{"formula": "AgMgKTe₂", "sg": "I4̄m2", "xc": "PET-OMAD-S+D3(BJ) (machine-learned potential)", "bulk modulus K [GPa]": 31}
{"formula": "SnRu₂Zr", "sg": "Fm3̄m", "xc": "r²SCAN", "bulk modulus K [GPa]": 209}
{"formula": "Mo₄TiNb₂", "sg": "R3m", "xc": "GGA-PBEsol", "bulk modulus K [GPa]": 224}
{"formula": "Au₅La", "sg": "P6/mmm", "xc": "GGA-PBEsol", "bulk modulus K [GPa]": 132}